Q: What does r2SCAN give for Ga2AlN2As (P3m1) (at 6 GPa)?
A: The volume change is -4.225 %.

Task: estimate the PBEsol result for TbAgTe₂ (No. 113) (at 1.5 GPa).
Answer: volume change -3.585 %

Task: estimate the r2SCAN result for BaPt₂As (No. 122) (at 1 GPa).
Answer: volume change -1.303 %

Task: estimate the r2SCAN+D3(BJ) result for Sn4TiS4Se6 (P3m1) (at 1 GPa).
Answer: volume change -3.152 %

Q: What does r2SCAN+rVV10 give for rhombohedral graphite (C) (at 2 GPa)?
A: The volume change is -3.808 %.

Q: What does HSE06 give for Al2B3N5 (I-4m2) (at 5 GPa)?
A: The volume change is -1.576 %.

Task: estimate the r2SCAN result for Al₂BAs₃ (No. 119) (at 2 GPa).
Answer: volume change -2.134 %

Q: What does HSE06 give for Ga₃B₄P₇ (No. 119) (at 3 GPa)?
A: The volume change is -2.237 %.

Q: What does r2SCAN give for ordered Mg₀.₅Zn₀.₅O (No. 123) (at 5 GPa)?
A: The volume change is -2.613 %.

Task: estimate the r2SCAN result for InGa2P2As (I-4m2) (at 6 GPa).
Answer: volume change -6.592 %

Q: What does r2SCAN give for ordered In₀.₈Ga₀.₂As₀.₂Sb₀.₈ (No. 160) (at 1.5 GPa)?
A: The volume change is -2.927 %.

Task: estimate the HSE06 result for ordered Cd₀.₂₅Hg₀.₂₅Zn₀.₅Se (No. 156) (at 2 GPa).
Answer: volume change -3.365 %

Task: estimate the HSE06 result for ordered Sc₀.₅Al₀.₅N (No. 129) (at 3 GPa).
Answer: volume change -1.269 %

Q: What does r2SCAN give for Sc₂PBi (No. 194) (at 1.5 GPa)?
A: The volume change is -1.819 %.

Q: What does r2SCAN+D3(BJ) give for HfSe2 (R-3m) (at 2 GPa)?
A: The volume change is -5.297 %.

Task: estimate the r2SCAN result for Mg₂AgInSe₄ (No. 121) (at 1 GPa).
Answer: volume change -1.901 %

Q: What does r2SCAN give for ZrNb₃C₃ (No. 160) (at 4.5 GPa)?
A: The volume change is -1.937 %.

Task: estimate the PBEsol result for InSn (P4/mmm) (at 1 GPa).
Answer: volume change -1.900 %

Q: What does r2SCAN give for Ti₂GaN (No. 166) (at 5 GPa)?
A: The volume change is -2.779 %.

Q: What does r2SCAN give for Fe₂Co (No. 139) (at 16 GPa)?
A: The volume change is -6.785 %.

Task: estimate the r2SCAN+rVV10 result for ordered Ti₀.₅Hf₀.₅S₀.₅Se₁.₅ (No. 156) (at 1 GPa).
Answer: volume change -2.842 %

Task: estimate the HSE06 result for Sc₂AlN₃ (No. 139) (at 4.5 GPa).
Answer: volume change -1.929 %

Task: estimate the r2SCAN result for ordered LiIn₀.₅Ga₀.₅Se₂ (No. 82) (at 4.5 GPa).
Answer: volume change -9.395 %

Q: What does r2SCAN give for ordered Ga₀.₅Al₀.₅N (No. 166) (at 8 GPa)?
A: The volume change is -2.853 %.